First-principles data

compound & symmetry & case & theory & surface energy σ [J m-2] \\
\hline
PrPd2Sn4 & No. 63 & (201) surface & r2SCAN+rVV10 & 1.10 \\
PtTeI2 & No. 11 & (11-1) surface & r2SCAN+rVV10 & 0.24 \\